Relaxed structures from a DFT study of the etch step (*Ge)SiHCl2 + H2O(g) → *GeH + SiHCl2(OH)(g) (H2O breaking the last Si-Ge back bond) on Ge(111), with one H on each top Ge atom

They can include metastable forms, forms that only their symmetry keeps from distorting, and reference structures, such as a clean host or a free molecule. Many lattices were held, and may come from another functional. Learned potentials proposed many of the starting structures, and made any amorphous part.

A slab (2 Cl, 54 Ge, 20 H, 1 O and 1 Si atoms), relaxed in r2SCAN+rVV10 with the first 27 atoms held:
78
Lattice="11.9997 0 0 -5.9999 10.3921 0 0 0 27.5" pbc="T T F"
H 0 0 6
H 4 0 6
H 8 0 6
H -2 3.464 6
H 2 3.464 6
H 6 3.464 6
H -4 6.928 6
H 0 6.928 6
H 4 6.928 6
Ge 0 0 7.541
Ge 4 0 7.541
Ge 8 0 7.541
Ge -2 3.464 7.541
Ge 2 3.464 7.541
Ge 6 3.464 7.541
Ge -4 6.928 7.541
Ge 0 6.928 7.541
Ge 4 6.928 7.541
Ge 0 2.309 8.358
Ge 4 2.309 8.358
Ge 8 2.309 8.358
Ge -2 5.773 8.358
Ge 2 5.773 8.358
Ge 6 5.773 8.358
Ge -4 9.237 8.358
Ge 0 9.237 8.358
Ge 4 9.237 8.358
Ge 0.002 2.31 10.793
Ge 4 2.311 10.79
Ge 7.998 2.311 10.788
Ge -2 5.775 10.795
Ge 2.003 5.771 10.797
Ge 6.002 5.781 10.801
Ge -3.999 9.234 10.799
Ge -0.001 9.232 10.791
Ge 4.008 9.236 10.8
Ge 2.005 1.154 11.606
Ge 5.999 1.15 11.592
Ge 9.999 1.156 11.602
Ge 0.002 4.619 11.611
Ge 4.006 4.617 11.618
Ge 8.002 4.618 11.607
Ge -1.998 8.082 11.622
Ge 2.004 8.082 11.61
Ge 6.006 8.085 11.648
Ge 5.992 1.143 14.024
Ge 2.008 1.153 14.046
Ge 9.997 1.157 14.039
Ge 8.002 4.616 14.047
Ge 0.001 4.619 14.055
Ge 4.012 4.606 14.067
Ge -2.001 8.081 14.067
Ge 1.997 8.09 14.057
Ge 6.029 8.091 14.107
Ge 0 0.029 14.842
Ge 7.995 0.014 14.828
Ge 6.019 3.437 14.831
Ge 2.001 3.459 14.838
Ge 10.001 3.46 14.835
Ge 0.002 6.926 14.847
Ge 4.006 6.929 14.836
Ge -1.997 10.39 14.849
Ge -3.977 6.906 14.876
H 4.032 0.022 16.397
H 7.967 0.04 16.376
H -0.006 0.121 16.382
H 1.998 3.443 16.391
H 6.036 3.376 16.375
H 10.005 3.45 16.385
H -3.936 6.856 16.415
H 0.009 6.921 16.398
Si 3.889 6.885 17.206
H 2.618 6.341 17.735
O -4.273 9.002 17.864
Cl 5.413 5.772 18.019
Cl 4.066 8.792 17.985
H 6.813 8.758 18.059
H -4.22 9.93 18.117

A slab (2 Cl, 54 Ge, 20 H, 1 O and 1 Si atoms), relaxed in r2SCAN+rVV10 with the first 27 atoms held:
78
Lattice="11.9997 0 0 -5.9999 10.3921 0 0 0 27.5" pbc="T T F"
H 0 0 6
H 4 0 6
H 8 0 6
H -2 3.464 6
H 2 3.464 6
H 6 3.464 6
H -4 6.928 6
H 0 6.928 6
H 4 6.928 6
Ge 0 0 7.541
Ge 4 0 7.541
Ge 8 0 7.541
Ge -2 3.464 7.541
Ge 2 3.464 7.541
Ge 6 3.464 7.541
Ge -4 6.928 7.541
Ge 0 6.928 7.541
Ge 4 6.928 7.541
Ge 0 2.309 8.358
Ge 4 2.309 8.358
Ge 8 2.309 8.358
Ge -2 5.773 8.358
Ge 2 5.773 8.358
Ge 6 5.773 8.358
Ge -4 9.237 8.358
Ge 0 9.237 8.358
Ge 4 9.237 8.358
Ge -0.001 2.308 10.794
Ge 4.001 2.309 10.784
Ge 8.004 2.307 10.795
Ge -2 5.773 10.793
Ge 2 5.779 10.797
Ge 6.001 5.777 10.796
Ge -4.003 9.235 10.795
Ge 0.006 9.233 10.797
Ge 3.998 9.235 10.803
Ge 2.005 1.155 11.598
Ge 6 1.154 11.599
Ge 10.003 1.151 11.624
Ge 0.001 4.617 11.607
Ge 4.001 4.615 11.599
Ge 8.002 4.617 11.611
Ge -1.999 8.082 11.609
Ge 2.002 8.082 11.644
Ge 6 8.083 11.632
Ge 2.011 1.157 14.035
Ge 6 1.156 14.036
Ge 0 4.615 14.048
Ge 4.003 4.612 14.035
Ge 10.003 1.152 14.072
Ge 8.001 4.615 14.054
Ge -1.998 8.084 14.051
Ge 2.003 8.081 14.1
Ge 6.003 8.08 14.083
Ge 0.021 0.01 14.837
Ge 4.006 0.002 14.834
Ge 7.991 0.013 14.85
Ge -1.997 3.463 14.846
Ge 2.005 3.463 14.828
Ge 6 3.46 14.833
Ge -3.99 6.922 14.848
Ge -0.008 6.918 14.849
Ge 4.009 6.904 14.846
H 4.01 0.004 16.385
H 0.112 0.066 16.384
H 7.93 0.085 16.394
H -1.992 3.469 16.396
H 2.011 3.46 16.379
H 5.997 3.455 16.383
H 4.033 6.807 16.383
H -3.977 6.915 16.399
H -0.042 6.893 16.399
H 1.885 8.047 17.612
O 4.062 9.265 17.632
H 4.894 9.52 18.042
Si 2.893 8.584 18.527
Cl 3.65 7.083 19.682
Cl 2.02 9.953 19.759

A slab (2 Cl, 54 Ge, 20 H, 1 O and 1 Si atoms), relaxed in r2SCAN+rVV10 with the first 27 atoms held:
78
Lattice="11.9997 0 0 -5.9999 10.3921 0 0 0 27.5" pbc="T T F"
H 0 0 6
H 4 0 6
H 8 0 6
H -2 3.464 6
H 2 3.464 6
H 6 3.464 6
H -4 6.928 6
H 0 6.928 6
H 4 6.928 6
Ge 0 0 7.541
Ge 4 0 7.541
Ge 8 0 7.541
Ge -2 3.464 7.541
Ge 2 3.464 7.541
Ge 6 3.464 7.541
Ge -4 6.928 7.541
Ge 0 6.928 7.541
Ge 4 6.928 7.541
Ge 0 2.309 8.358
Ge 4 2.309 8.358
Ge 8 2.309 8.358
Ge -2 5.773 8.358
Ge 2 5.773 8.358
Ge 6 5.773 8.358
Ge -4 9.237 8.358
Ge 0 9.237 8.358
Ge 4 9.237 8.358
Ge 0.002 2.311 10.794
Ge 3.998 2.313 10.79
Ge 7.999 2.307 10.786
Ge -1.999 5.773 10.794
Ge 2.002 5.775 10.797
Ge 6.003 5.78 10.8
Ge -4.002 9.239 10.801
Ge -0.001 9.233 10.79
Ge 4.007 9.235 10.8
Ge 2.003 1.158 11.616
Ge 5.997 1.151 11.59
Ge 9.999 1.155 11.601
Ge 0.004 4.619 11.614
Ge 4.005 4.621 11.615
Ge 8.001 4.613 11.602
Ge -1.999 8.082 11.613
Ge 2.004 8.084 11.611
Ge 6.005 8.083 11.65
Ge 5.988 1.143 14.021
Ge 9.997 1.155 14.038
Ge 7.999 4.611 14.038
Ge 2.007 1.154 14.058
Ge 0.001 4.617 14.058
Ge 4.008 4.604 14.062
Ge -1.997 8.085 14.055
Ge 1.998 8.09 14.058
Ge 6.025 8.092 14.113
Ge 7.992 0.015 14.826
Ge 6.014 3.438 14.829
Ge 2 3.461 14.85
Ge 9.998 3.46 14.83
Ge 0.001 6.927 14.842
Ge 4.005 6.924 14.839
Ge -0.002 0.028 14.85
Ge -3.972 6.903 14.855
Ge -1.998 10.389 14.854
H 4.028 0.006 16.4
H 7.957 0.049 16.372
H -0.027 0.132 16.389
H 6.033 3.379 16.374
H 2.005 3.457 16.401
H 9.994 3.456 16.38
H -3.909 6.832 16.394
H 0.001 6.93 16.394
Si 3.886 6.847 17.207
H 2.671 6.186 17.732
O -4.557 8.968 17.929
Cl 5.495 5.842 18.01
Cl 3.898 8.75 18.014
H 6.489 9.074 18.032
H -4.379 8.11 18.328

A slab (2 Cl, 54 Ge, 20 H, 1 O and 1 Si atoms), relaxed in r2SCAN+rVV10 with the first 27 atoms held:
78
Lattice="11.9997 0 0 -5.9999 10.3921 0 0 0 27.5" pbc="T T F"
H 0 0 6
H 4 0 6
H 8 0 6
H -2 3.464 6
H 2 3.464 6
H 6 3.464 6
H -4 6.928 6
H 0 6.928 6
H 4 6.928 6
Ge 0 0 7.541
Ge 4 0 7.541
Ge 8 0 7.541
Ge -2 3.464 7.541
Ge 2 3.464 7.541
Ge 6 3.464 7.541
Ge -4 6.928 7.541
Ge 0 6.928 7.541
Ge 4 6.928 7.541
Ge 0 2.309 8.358
Ge 4 2.309 8.358
Ge 8 2.309 8.358
Ge -2 5.773 8.358
Ge 2 5.773 8.358
Ge 6 5.773 8.358
Ge -4 9.237 8.358
Ge 0 9.237 8.358
Ge 4 9.237 8.358
Ge -0.001 2.308 10.791
Ge 4 2.309 10.793
Ge 7.999 2.314 10.796
Ge -2.009 5.766 10.796
Ge 1.999 5.771 10.795
Ge 6.003 5.771 10.805
Ge -4.004 9.234 10.793
Ge 0.003 9.233 10.787
Ge 4.003 9.237 10.797
Ge 6.002 1.148 11.597
Ge 2.001 1.151 11.599
Ge 9.998 1.155 11.61
Ge -0.003 4.617 11.606
Ge 3.999 4.619 11.621
Ge 7.997 4.616 11.649
Ge -1.996 8.08 11.592
Ge 2.004 8.08 11.611
Ge 5.999 8.08 11.628
Ge 5.999 1.146 14.031
Ge 2.005 1.15 14.035
Ge -0.011 4.611 14.045
Ge -1.991 8.086 14.026
Ge 9.999 1.162 14.05
Ge 3.995 4.599 14.071
Ge 7.999 4.617 14.105
Ge 2 8.08 14.058
Ge 6.015 8.094 14.078
Ge 0.004 0.02 14.841
Ge 8.002 0.003 14.836
Ge 1.981 3.449 14.836
Ge 5.998 3.438 14.846
Ge -3.975 6.94 14.846
Ge -0.003 6.919 14.831
Ge 4.011 6.919 14.845
Ge -1.996 10.388 14.828
Ge -1.997 3.46 14.867
H 7.996 0.022 16.387
H 0.025 0.067 16.387
H 5.954 3.34 16.385
H -1.967 3.448 16.414
H 1.951 3.41 16.382
H -0.022 6.914 16.383
H -3.903 7.026 16.385
H -1.99 10.382 16.379
Si 3.896 6.989 17.228
H 2.702 7.697 17.74
O 7.501 4.933 17.955
Cl 3.846 5.1 18.055
H 7.28 5.861 18.096
Cl 5.527 7.952 18.05
H 6.679 4.473 18.157

A slab (2 Cl, 54 Ge, 20 H, 1 O and 1 Si atoms), relaxed in r2SCAN+rVV10 with the first 27 atoms held:
78
Lattice="11.9997 0 0 -5.9999 10.3921 0 0 0 27.5" pbc="T T F"
H 0 0 6
H 4 0 6
H 8 0 6
H -2 3.464 6
H 2 3.464 6
H 6 3.464 6
H -4 6.928 6
H 0 6.928 6
H 4 6.928 6
Ge 0 0 7.541
Ge 4 0 7.541
Ge 8 0 7.541
Ge -2 3.464 7.541
Ge 2 3.464 7.541
Ge 6 3.464 7.541
Ge -4 6.928 7.541
Ge 0 6.928 7.541
Ge 4 6.928 7.541
Ge 0 2.309 8.358
Ge 4 2.309 8.358
Ge 8 2.309 8.358
Ge -2 5.773 8.358
Ge 2 5.773 8.358
Ge 6 5.773 8.358
Ge -4 9.237 8.358
Ge 0 9.237 8.358
Ge 4 9.237 8.358
Ge 0.006 2.308 10.794
Ge 3.995 2.309 10.795
Ge 8 2.306 10.782
Ge -1.997 5.777 10.794
Ge 2.002 5.775 10.8
Ge 5.997 5.771 10.795
Ge -3.992 9.238 10.798
Ge 0.005 9.23 10.799
Ge 3.999 9.232 10.797
Ge 2.001 1.15 11.63
Ge 6 1.153 11.591
Ge 10 1.154 11.592
Ge 0.002 4.618 11.608
Ge 4 4.616 11.626
Ge 8.003 4.613 11.591
Ge -1.995 8.082 11.632
Ge 2.006 8.079 11.641
Ge 6.007 8.082 11.609
Ge 5.993 1.153 14.018
Ge 9.993 1.155 14.026
Ge 0.002 4.617 14.049
Ge 8.005 4.611 14.024
Ge 2.006 1.147 14.079
Ge 4.002 4.601 14.078
Ge -1.994 8.092 14.081
Ge 1.997 8.091 14.098
Ge 6.01 8.08 14.056
Ge 7.991 0.028 14.833
Ge 11.983 0.004 14.829
Ge 6.02 3.45 14.83
Ge 10.001 3.459 14.821
Ge 8.011 6.907 14.832
Ge 4.017 0.01 14.864
Ge 1.989 3.456 14.857
Ge -0.001 6.917 14.861
Ge 4.01 6.92 14.852
H 4.095 0.049 16.403
H 11.885 0.042 16.376
H 7.968 0.102 16.376
H 1.958 3.442 16.403
H 6.056 3.43 16.378
H 9.993 3.452 16.372
H 8.011 6.81 16.377
H 0.001 6.896 16.412
Si 4.288 6.963 17.218
H 5.686 7.286 17.595
O -3.965 9.324 17.619
H -4.911 9.419 17.774
H -3.736 8.485 18.032
Cl 3.856 5.157 18.094
Cl 3.118 8.402 18.101

A slab (2 Cl, 54 Ge, 20 H, 1 O and 1 Si atoms), relaxed in r2SCAN+rVV10 with the first 27 atoms held:
78
Lattice="11.9997 0 0 -5.9999 10.3921 0 0 0 27.5" pbc="T T F"
H 0 0 6
H 4 0 6
H 8 0 6
H -2 3.464 6
H 2 3.464 6
H 6 3.464 6
H -4 6.928 6
H 0 6.928 6
H 4 6.928 6
Ge 0 0 7.541
Ge 4 0 7.541
Ge 8 0 7.541
Ge -2 3.464 7.541
Ge 2 3.464 7.541
Ge 6 3.464 7.541
Ge -4 6.928 7.541
Ge 0 6.928 7.541
Ge 4 6.928 7.541
Ge 0 2.309 8.358
Ge 4 2.309 8.358
Ge 8 2.309 8.358
Ge -2 5.773 8.358
Ge 2 5.773 8.358
Ge 6 5.773 8.358
Ge -4 9.237 8.358
Ge 0 9.237 8.358
Ge 4 9.237 8.358
Ge -0.001 2.311 10.794
Ge 3.996 2.312 10.79
Ge 7.996 2.306 10.786
Ge -1.998 5.772 10.793
Ge 2 5.773 10.798
Ge 6 5.78 10.801
Ge -4.003 9.238 10.799
Ge 0.001 9.233 10.789
Ge 4.009 9.234 10.8
Ge 5.995 1.15 11.59
Ge 2.001 1.157 11.613
Ge 9.997 1.155 11.603
Ge 0.002 4.618 11.62
Ge 4.003 4.619 11.616
Ge 8.001 4.613 11.598
Ge -1.998 8.083 11.607
Ge 2.005 8.083 11.611
Ge 6.005 8.083 11.651
Ge 5.984 1.14 14.022
Ge 9.996 1.158 14.04
Ge 8.004 4.61 14.033
Ge -1.996 8.085 14.047
Ge 2.005 1.152 14.054
Ge 0.003 4.616 14.066
Ge 4.009 4.603 14.064
Ge 1.998 8.09 14.059
Ge 6.024 8.091 14.112
Ge 7.989 0.015 14.826
Ge 6.018 3.437 14.824
Ge 9.998 3.461 14.839
Ge -3.97 6.903 14.847
Ge -0.001 6.929 14.844
Ge 4.006 6.924 14.836
Ge -0.004 0.028 14.851
Ge 2.003 3.457 14.853
Ge -2.001 10.386 14.852
H 4.022 -0.001 16.397
H 7.951 0.047 16.373
H -0.026 0.134 16.389
H 2.01 3.445 16.404
H 6.036 3.376 16.37
H 9.988 3.457 16.389
H -3.899 6.831 16.385
H -0.012 6.94 16.396
Si 3.903 6.856 17.204
H 2.694 6.192 17.74
O -4.537 8.978 17.921
Cl 5.523 5.862 17.999
Cl 3.913 8.762 18.004
H 6.51 9.105 17.995
H -4.395 8.103 18.297
